DFT results

Ru(CH2CHCHCH2)(PhEt) adsorbed on Ru(0001), PhEt: ethylbenzene | rev-vdW-DF2 (remark: this method missed its lab check) | adsorption energy (negative values indicate binding): -3.39 eV | reaction energy of formation from solid ruthenium, gaseous CH4 and gaseous H2: 9.69 eV
CH3NCH2* on the Ni-terminated δ-Ni2Si(100) surface (axes b < a < c) | rev-vdW-DF2 (remark: this method missed its lab check) | adsorption energy (negative values indicate binding): -1.50 eV | ΔE_f (vs. CH4(g), NH3(g), H2(g)): 1.61 eV
SiMe(OMe)3 adsorbed on bare Cu(111), molecular adsorbate, areal density 1.14 nm⁻² | rev-vdW-DF2 (remark: the same calculation in r2SCAN+rVV10 missed its lab check) | E_ads (negative for stable adsorption): -0.73 eV
TiBr4 precursor or reactant on a fluorinated α-Al2O3(0001) surface with 15.3 bridging fluorine atoms per nm², molecular adsorbate, areal density 0.73 nm⁻² | HSE06-D3//r2SCAN+rVV10 (remark: not checked against measurements) | E_ads (negative for stable adsorption): -0.62 eV
B2H6(ads) on a-SiO2, OH site density 4.1 /nm², molecular adsorbate, areal density 0.69 nm⁻² | RPBE-D3//r2SCAN+rVV10 (remark: the same calculation in r2SCAN+rVV10 missed its lab check; one small patch, and a learned potential made the glass; the surface is metastable, as it has a lower form) | E_ads (negative for stable adsorption): -0.40 eV
CoCp2 adsorbed on bare Si(100), with buckled dimers (p(2×2)), coverage 0.85 per nm², intact | RPBE-D3//r2SCAN+rVV10 (remark: the same calculation in r2SCAN+rVV10 missed its lab check; partly dissociated, with a bond stretched by over 18%) | E_ads (negative for stable adsorption): -2.11 eV
MoOCl4 on H-precovered Mo(110) (10.7 H/nm²), surface cell area 1.12 nm² | rev-vdW-DF2 (remark: this method missed its lab check on clean surfaces; an adsorbed state may be short-lived; it may split as it lands) | adsorption energy (negative values indicate binding): -4.47 eV | adsorption energy relative to that on the clean surface (positive = destabilized): 1.61 eV
Si(OEt)4 adsorbed on TiN(111), with a full layer of NH in the places of the next N, molecular adsorbate, areal density 0.68 nm⁻² | rev-vdW-DF2 (remark: not checked against measurements; an idealized termination) | E_ads (negative for stable adsorption): -0.74 eV
SiHMe3 adsorbed on AlN(0001), with NH2 on three in four of the top Al atoms and NH3 on the rest, coverage 1.00 per nm², intact | rev-vdW-DF2//r2SCAN+rVV10 (remark: not checked against measurements; the slab has an unscreened polarization field) | E_ads (negative for stable adsorption): -0.31 eV
SiH3CH3 adsorbed on Si-terminated IrSi(011) (axes b < a < c) | r2SCAN+rVV10//rev-vdW-DF2 (remark: the same calculation in rev-vdW-DF2 missed its lab check) | adsorption energy (negative values indicate binding): -0.49 eV | ΔE_f (vs. CH4(g), SiH4(g), H2(g)): -0.23 eV
CH3C(CH2)CH3 adsorbed on Mo/Si-terminated tetragonal MoSi2(110) | rev-vdW-DF2 (remark: this method missed its lab check) | adsorption energy (negative values indicate binding): -1.16 eV | ΔE_f [CH4(g)/H2(g) reference]: 2.13 eV
BuSH adsorbed on bare anatase TiO2(101), molecular adsorbate, areal density 0.86 nm⁻² | rev-vdW-DF2//r2SCAN+rVV10 (remark: not checked against measurements) | E_ads (negative for stable adsorption): -1.01 eV